1. wurtzite AlN (P63mc, hexagonal), B_{Al}-Li_{Al} pair, charge 0, spin 1, about C1 symmetry, nucleus: Al with 4 N at 1.87 to 1.91 Å, 4.57 Å from the atom with the most spin: PBEsol on HSE06 geometries ²⁷Al nuclear quadrupole coupling constant (NQCC) 4.60 MHz, spin-up minus spin-down electron count in the atom's Voronoi cell -0.001 electrons
2. alpha-Al2O3 (R-3c, rhombohedral), Hf_{Al}-Hf_{Al} pair, charge +1, spin 1/2, about D3 symmetry, nucleus: Al with 6 O at 1.83 to 2.00 Å, 3.51 Å from the atom with the most spin, mean of 6 alike: PBEsol on HSE06 geometries ²⁷Al nuclear quadrupole coupling constant (NQCC) -3.34 MHz, spin-up minus spin-down electron count in the atom's Voronoi cell 0.001 electrons